| crystal | system | theory | remark | optical permittivity along a | optical permittivity along b | optical permittivity along c |
|---|---|---|---|---|---|---|
| coherent periodic TiO2/ZrO2 multilayer in the anatase structure with (001)-oriented layers | 3 and 1 cation planes in turn, stress-free, space group P21, the ideal anatase cell's axes a ≤ b | LDA | the same calculation in PBEsol on the r2SCAN+rVV10 structure missed its lab check | 6.30 | 6.30 | 5.62 |
| Y-substituted rutile TiO2 with interstitial hydrogen (8-f.u. supercell, 2 Y_Ti, 2 H_i) | lowest arrangement found, stress-free, space group Ima2, the ideal rutile cell's axes a ≤ b | LDA | the same calculation in PBEsol on the r2SCAN+rVV10 structure missed its lab check | 5.78 | 5.78 | 6.23 |
| a (001) superlattice of perovskite SrTiO3 and CaHfO3 | 1 and 1 cation planes in turn, stress-free, space group Pc, pseudocubic axes a ≤ b | GGA-PBEsol | the same calculation in PBEsol on the r2SCAN+rVV10 structure missed its lab check | 5.01 | 5.01 | 5.08 |
| rutile TiO2:Be (1 Be_Ti + 1 Be_i per 16 f.u.) | lowest arrangement found, stress-free, space group C2/m, the ideal rutile cell's axes a ≤ b | GGA-PBEsol | the same calculation in PBEsol on the r2SCAN+rVV10 structure missed its lab check; the rutile cell is partly reconstructed; the rutile cell can't hold a distortion that may lower it | 6.63 | 6.90 | 7.84 |
| perovskite-type SrSnO3 | (001) film at -2% biaxial strain, space group P21/m, pseudocubic axes a ≤ b | LDA | the same calculation in PBEsol on the r2SCAN+rVV10 structure missed its lab check | 4.28 | 4.26 | 4.36 |
| rutile TiO2–HfO2 with (110) superlattice ordering | 2 and 1 cation planes in turn, stress-free, space group P-1, the ideal rutile cell's axes a ≤ b | PBEsol on r²SCAN+rVV10 geometries | this method missed its lab check; the rutile cell can't hold a distortion that may lower it | 5.83 | 5.78 | 6.96 |
| rutile TiO2 with 1 Ti replaced by Al and 1 O by F in a supercell of 8 formula units | lowest arrangement found, stress-free, space group Cm, the ideal rutile cell's axes a ≤ b | LDA | the same calculation in PBEsol on the r2SCAN+rVV10 structure missed its lab check | 6.39 | 6.39 | 7.45 |
| rutile TiO2 with 1 Al for Ti and 1 interstitial H in 8 formula units | lowest arrangement found, (110) film at +2% biaxial strain, space group P1, the ideal rutile cell's axes a ≤ b | GGA-PBEsol | the same calculation in PBEsol on the r2SCAN+rVV10 structure missed its lab check | 6.24 | 6.29 | 7.23 |
| 8-formula-unit anatase TiO2 supercell with 2 Hf substituted for Ti | one quasi-random cell, stress-free, space group C2/m, the ideal anatase cell's axes a ≤ b | PBEsol on r²SCAN+rVV10 geometries | this method missed its lab check; functionals give different space groups | 6.17 | 6.05 | 5.57 |
| BaTiO3 perovskite containing 1 barium vacancy and 1 oxygen vacancy per 8 formula units | lowest arrangement found, stress-free, space group Cm, pseudocubic axes a ≤ b ≤ c | LDA | the same calculation in PBEsol on the r2SCAN+rVV10 structure missed its lab check | 6.23 | 6.23 | 5.59 |
| perovskite-phase BaZrO3 with Ca occupying 2 of the Ba sites in 8 formula units | one quasi-random cell, stress-free, space group Pmm2, pseudocubic axes a ≤ b ≤ c | LDA | the same calculation in PBEsol on the r2SCAN+rVV10 structure missed its lab check | 4.87 | 4.86 | 4.93 |
| perovskite LaAlO3 | (001) film at +1% biaxial strain, space group Imma, pseudocubic axes a ≤ b | GGA-PBEsol | the same calculation in PBEsol on the r2SCAN+rVV10 structure missed its lab check | 4.80 | 4.80 | 4.70 |
| rutile TiO2 with 1 Ti replaced by Y and 1 O by F in a supercell of 8 formula units | lowest arrangement found, stress-free, space group Cm, the ideal rutile cell's axes a ≤ b | GGA-PBEsol | the same calculation in PBEsol on the r2SCAN+rVV10 structure missed its lab check | 5.98 | 5.98 | 6.80 |
| RP Sr3Zr2O7 | stress-free, space group Cmc21, the ideal Ruddlesden-Popper cell's axes a ≤ b | LDA | the same calculation in PBEsol on the r2SCAN+rVV10 structure missed its lab check | 4.39 | 4.39 | 4.33 |
| perovskite CaTiO3 with 3 Y for Ca and 3 Al for Ti in 8 formula units | one quasi-random cell, stress-free, space group P1, pseudocubic axes a ≤ b ≤ c | PBEsol on r²SCAN+rVV10 geometries | this method missed its lab check | 5.32 | 5.39 | 5.27 |
| RP Ca3Hf2O7 | stress-free, space group Cmc21, the ideal Ruddlesden-Popper cell's axes a ≤ b | GGA-PBEsol | the same calculation in PBEsol on the r2SCAN+rVV10 structure missed its lab check | 4.22 | 4.22 | 4.14 |
| perovskite-type BaZrO3 | (001) film at +3% biaxial strain, space group Ima2, pseudocubic axes a ≤ b | LDA | the same calculation in PBEsol on the r2SCAN+rVV10 structure missed its lab check; its symmetry isn't settled | 4.92 | 4.92 | 4.94 |
| silicon-alloyed rutile TiO2 containing 1 Si in place of Ti per 8 formula units | (110) film clamped to the lattice of MoO2, space group Cm, the ideal rutile cell's axes a ≤ b | GGA-PBEsol | the same calculation in PBEsol on the r2SCAN+rVV10 structure missed its lab check; for one orientation of the dopants | 5.98 | 5.98 | 7.65 |
| perovskite-type SrTiO3 co-doped on the Sr sublattice with 1 Bi and 1 Li per 8 formula units | lowest arrangement found, stress-free, space group P4mm, pseudocubic axes a ≤ b ≤ c | GGA-PBEsol | the same calculation in PBEsol on the r2SCAN+rVV10 structure missed its lab check | 6.05 | 6.05 | 5.50 |
| rutile TiO2 with 1 Be for Ti and 2 F for O in 16 formula units | lowest arrangement found, stress-free, space group P1, the ideal rutile cell's axes a ≤ b | GGA-PBEsol | the same calculation in PBEsol on the r2SCAN+rVV10 structure missed its lab check; the rutile cell is partly reconstructed; the rutile cell can't hold a distortion that may lower it | 6.53 | 6.66 | 7.58 |
| rutile TiO2 with 1 Al for Ti and 1 F for O in 16 formula units | lowest arrangement found, stress-free, space group Cm, the ideal rutile cell's axes a ≤ b | PBEsol on r²SCAN+rVV10 geometries | this method missed its lab check | 6.79 | 6.79 | 8.18 |
| rutile TiO2 with 1 Sr for Ti and 2 interstitial H in 8 formula units | lowest arrangement found, stress-free, space group Cm, the ideal rutile cell's axes a ≤ b | LDA | the same calculation in PBEsol on the r2SCAN+rVV10 structure missed its lab check; the rutile cell is partly reconstructed; one mode may be slightly unstable | 5.87 | 6.24 | 6.41 |
| rutile TiO2 codoped with 1 Al_Ti and 1 Ta_Ti per 8 f.u. | lowest arrangement found, (110) film clamped to the lattice of RuO2, space group Cm, the ideal rutile cell's axes a ≤ b | r²SCAN+rVV10 | not checked against measurements; for one orientation of the dopants; from finite fields, so perhaps 2-3% low | 5.72 | 5.72 | 6.49 |
| rutile TiO2 with 2 Ga_Ti and 1 V_O per 8-f.u. cell | lowest arrangement found, (001) film at -2% biaxial strain, space group P1, the ideal rutile cell's axes a ≤ b | GGA-PBEsol | the same calculation in PBEsol on the r2SCAN+rVV10 structure missed its lab check | 6.14 | 6.21 | 6.99 |
| rutile TiO2 | (100) film at -1% biaxial strain, space group Pnnm, the ideal rutile cell's axes | LDA | the same calculation in PBEsol on the r2SCAN+rVV10 structure missed its lab check | 7.45 | 7.29 | 8.84 |
| a (111) superlattice of rock-salt SrO and BaO | 2 and 1 cation planes in turn, stress-free, space group P-3m1, pseudocubic axes a ≤ b ≤ c | LDA | the same calculation in PBEsol on the r2SCAN+rVV10 structure missed its lab check | 4.06 | 4.06 | 4.06 |
| yttrium- and fluorine-doped TiO2 anatase (2 Y in place of titanium and 2 F in place of oxygen in 8 formula units) | lowest arrangement found, stress-free, space group P-1, the ideal anatase cell's axes a ≤ b | GGA-PBEsol | the same calculation in PBEsol on the r2SCAN+rVV10 structure missed its lab check; the anatase cell is partly reconstructed | 5.09 | 5.64 | 5.35 |
| rutile TiO2 with 4 Al for Ti and 2 O vacancies in 16 formula units | lowest arrangement found, stress-free, space group C2/m, the ideal rutile cell's axes a ≤ b | GGA-PBEsol | the same calculation in PBEsol on the r2SCAN+rVV10 structure missed its lab check | 5.14 | 5.08 | 6.41 |
| In-substituted rutile TiO2 with interstitial hydrogen (8-f.u. supercell, 1 In_Ti, 1 H_i) | lowest arrangement found, stress-free, space group P1, the ideal rutile cell's axes a ≤ b | GGA-PBEsol | the same calculation in PBEsol on the r2SCAN+rVV10 structure missed its lab check | 6.45 | 6.46 | 7.34 |
| rutile TiO2 with 1 Sr_Ti and 1 V_O per 8-f.u. cell | lowest arrangement found, stress-free, space group Cm, the ideal rutile cell's axes a ≤ b | PBEsol on r²SCAN+rVV10 geometries | this method missed its lab check | 5.24 | 5.24 | 5.81 |
| rutile TiO2 with 2 Al_Ti and 1 V_O per 16-f.u. cell | lowest arrangement found, (001) film at +1% biaxial strain, space group Cm, the ideal rutile cell's axes a ≤ b | GGA-PBEsol | the same calculation in PBEsol on the r2SCAN+rVV10 structure missed its lab check; the rutile cell can't hold a distortion that may lower it | 6.05 | 6.05 | 7.47 |
| anatase TiO2 with 4 interstitial H and 1 Ti vacancy in 16 formula units | lowest arrangement found, stress-free, space group P-4, the ideal anatase cell's axes a ≤ b | PBEsol on r²SCAN+rVV10 geometries | this method missed its lab check | 6.59 | 6.59 | 5.77 |